First-principles data

Calculations on CsBrI2 in R-3m with PBEsol yield a lowest q = 0 optical phonon frequency ν_opt (minus sign if imaginary) of 43.79 cm-1, a direction-averaged optical dielectric constant of 4.707 and a n_∞ (orientational average) of 2.170.
With PBEsol, we obtain for Ag2In in C2/c, monoclinic a V/N of 18 Å^3/atom.
With LDA, we obtain for BaTl2Se4 in Cccm, orthorhombic a calculated VBM–CBM gap of 1.0 eV.
With WC, we obtain for Ti2GaN in R-3m (remark: doubtful: it includes the strain energy of another functional's geometry) an energy relative to the P63/mmc phase of 48.42 meV atom⁻¹.